Calculated properties

DFT (r2SCAN) run on NaAg2BiO4 (#129) finished: electric field gradient (EFG) Vzz at sodium nuclei = 0.70 ×10²¹ V/m², asymmetry parameter η of the Na EFG tensor = 0.00, Na quadrupolar coupling magnitude = 1.77 MHz, maximum sodium nuclear quadrupole resonance (NQR) frequency = 0.884 MHz, electric field gradient (EFG) Vzz at silver nuclei = 11.9 ×10²¹ V/m², asymmetry parameter η of the Ag EFG tensor = 0.65
DFT (r2SCAN) run on NiPt4Ag (#123) finished: magnetization M = 0.31 μB per atom
DFT (r2SCAN) run on HfTiNb4 (#2) finished: imaginary part of the interband dielectric function at 0.5 eV = 106, imaginary part of the interband dielectric function at 0.75 eV = 75, imaginary part of the interband dielectric function at 1 eV = 49, imaginary part of the interband dielectric function at 1.25 eV = 41, imaginary part of the interband dielectric function at 1.5 eV = 30, imaginary part of the interband dielectric function at 2 eV = 17
r2SCAN shifted to the HSE06 gap run on Y2CSe (R-3m) finished: index of refraction at 589 nm for light polarized perpendicular to the c-axis = 3.26, c-axis refractive index at 589 nm = 3.57